{"formula": "dissociation of adsorbed H2O into adsorbed OH and H on O-covered, Si-terminated tetragonal MoSi2(112) (7.3 O nm⁻²)", "case": "1.24 nm² of surface per periodic cell", "xc": "optB88-vdW//rev-vdW-DF2", "remark": "the same calculation in rev-vdW-DF2 missed its lab check on clean surfaces' barriers; the layer has a lower arrangement that the search missed; the barrier may be too high, as the path starts above the reactants' lowest state; the surface itself rearranges; counts from the reactant's rearranged layer; the top may be too high, as its layer is in a higher form than the reactant's; may include a further rebuilding of the surface", "difference in gas-referenced transition-state energy between the covered and clean surfaces (covered − clean) [eV]": 0.02}
{"formula": "CCC(ads) → C2(ads) + C(ads) on Ru(0001)", "xc": "rev-vdW-DF2", "remark": "this method missed its lab check; only an estimate, as no saddle converged", "transition-state energy relative to the adsorbed reactant [eV]": 1.35}
{"formula": "wurtzite GaN", "sg": "P63mc", "case": "In_{Ga} defect", "xc": "r2SCAN meta-GGA", "nearest-neighbour In–N distance, charge state 0 [Å]": 2.09, "off-center distance of the In dopant, charge state 0 [Å]": 0.01}
{"formula": "P42/nmc ZrO2 in which germanium atoms grouped on neighbouring sites replace 12.5% of the host cations", "case": "relaxed lattice, Zr28Ge4O64 simulation cell", "xc": "DFT-LDA", "remark": "not checked against measurements", "shortest lattice parameter of the pseudocubic cell [Å]": 5.000, "intermediate pseudocubic lattice constant [Å]": 5.005, "longest pseudocubic lattice constant [Å]": 5.133}
{"formula": "gaseous Ni(N2)⁺", "case": "doublet, cation of: (dinitrogen)nickel", "xc": "ωB97X-D3(BJ)", "Ni partial atomic charge (Hirshfeld) [e]": 0.75, "Hirshfeld charge on the dinitrogen ligand [e]": 0.25, "integrated spin density on the Ni atom (Hirshfeld partitioning)": 0.99, "Hirshfeld spin population on the dinitrogen ligand": 0.01}
{"formula": "atomic hydrogen adsorbed on molybdenum (110) with CO preadsorbed at 12.5 per nm²", "case": "1.12 nm² of surface per periodic cell", "xc": "rev-vdW-DF2", "minimum bond length from adsorbed-species hydrogen to surface molybdenum [Å]": 1.84}
{"formula": "ZrO2:Mg (Pca2₁, 3.12% cation-site substitution, 1.56% of O sites vacant for charge balance)", "case": "(001) film with εxx = εyy = -1% in the film plane, one Zr31MgO63 SQS supercell, homogeneous reversal, former spacer layers carrying the polarization afterwards and former polar layers acting as spacers", "xc": "HSE06 on r²SCAN+rVV10 geometries", "calculated energy gap (at the transition state) [eV]": 5.38}
{"formula": "gas-phase dissociation ClO3F⁻ → ClO2F⁻ (much stretched) + O", "xc": "ωB97M-V//ωB97X-D3(BJ)", "remark": "not checked against measurements", "dissociation energy at 0 K [eV]": 2.49}
{"formula": "AlMe2Cl adsorbed on amorphous Al2O3 with 7.2 F per nm²", "case": "molecular adsorbate, areal density 0.90 nm⁻²", "xc": "rev-vdW-DF2//r²SCAN+rVV10", "remark": "not checked against measurements; one small patch, and a learned potential made the glass; counts from the monomer, though the vapour can be largely dimers; the surface is metastable, as it has a lower form; a bond of the surface opens", "energy of adsorption, negative when adsorption is favorable [eV]": -1.78}
{"formula": "gaseous CaI", "case": "name: calcium monoiodide", "xc": "ωB97M-V//ωB97X-D3(BJ)", "ΔE_relax (cation, neutral geometry → cation geometry) [eV]": 0.01, "anion relaxation energy (E_relaxed − E_neutral geometry) [eV]": -0.12}
{"formula": "monoclinic HfO2", "sg": "P21/c", "case": "migration of the Sn interstitial, path: the lowest for long-range travel within one plane, charge +4", "xc": "r2SCAN meta-GGA", "remark": "a rival form or path lies close; not checked against measurements", "ΔVm (> 0 if the migration barrier rises under compression) [Å³]": 8.9, "∂Em/∂ε_biax in the (001) plane, tensile strain positive [meV/%]": -113, "strain derivative of the migration barrier for uniaxial stress along [100] (tensile strain positive) [meV/%]": -94}
{"formula": "amorphous Hf2Si2O5N2", "case": "reaction Si-N + H2O → Si-OH + H-N of one molecule with one Si-N bond, at one 1.69 Å bond picked as typical, with the attacked Si bonded to 2 O and 2 N, and the leaving N to 3 Si at angles of 120° and 151° to the bond", "xc": "PBE0-D3(BJ) on r²SCAN+rVV10 geometries", "remark": "a learned potential made the glass; the attacked bond doesn't fully break", "calculated zone-center band gap of the transition-state supercell [eV]": 4.93, "calculated Γ-point electronic gap of the cell in the reaction's final state [eV]": 4.97}
{"formula": "alpha-quartz SiO2", "sg": "P3221", "case": "C on Si's site next to N on O's site, charge 0, C1 symmetry, local vibrational mode: the 2nd highest of 4, mainly a stretch of O-C, in a phonon gap", "xc": "RPBE at r²SCAN's lattice", "remark": "its lab check passed, but had no case like this", "harmonic wavenumber [cm⁻¹]": 919}
{"formula": "amorphous InGaZnO4 of low density (4.75 g/cm³)", "case": "O atom (bonded to 1 In, 1 Ga and 1 Zn; 3.01 Å from the defect) at an O vacancy holding one H (charge +1; as H on metal; the missing O was bonded to 2 In and 1 Ga; nearest metals Ga at 1.9 Å, In at 2.1 Å, In at 2.5 Å, Ga at 3.3 Å and In at 3.7 Å)", "xc": "LAK on r²SCAN geometries", "remark": "such values missed their lab check; a learned potential made the glass", "electric quadrupole coupling constant C_Q of the O-17 nucleus [MHz]": 5.28}
{"formula": "lutetium-doped wurtzite Ga0.75Sc0.25N (12.5% of cation sites)", "case": "zero stress, one Ga30Sc12Lu6N48 special quasirandom structure (SQS)", "xc": "r2SCAN meta-GGA", "remark": "not checked against measurements", "cell length a [Å]": 3.351, "lattice constant c [Å]": 5.200}
{"formula": "the gas-phase reaction Co(iPr-amd)2 + NH3 → Co(NH2)(iPr-amd) + HiPr-amd", "case": "iPr-amd: N,N'-diisopropylacetamidinato", "xc": "ωB97M(2)//PBE0-D3(BJ)", "remark": "not checked against measurements; the saddle lies below the separated products; the reactants first form a complex; the barrier from the reactants' complex may be much higher", "one-step barrier height in enthalpy at 298 K with respect to the free reactants [kJ/mol]": -7.4}